Within DFT-LDA, TaNb2Se6H3 (space group Cm) (remark: doubtful: it includes the strain energy of another functional's geometry) is found to have an energy of mixing from TaSe2H and NbSe2H in the R3m structure of -0.815 meV/atom.